Computed values

freestanding Hf0.5Zr0.5O2 membrane with (101) faces and 12 cation layers, derived from the polar oIII polymorph (Pca2_1), polar axis along c, alternating Hf and Zr planes, 3 H2O adsorbed on each surface and 1 H⁺ transferred from the positive to the negative surface per 37 Å² cell | LDA on r²SCAN+rVV10 geometries (remark: not checked against measurements; the bare film is only metastable) | energy change from the bare film (per cell, taking up H2O, negative if favorable): -12.009 eV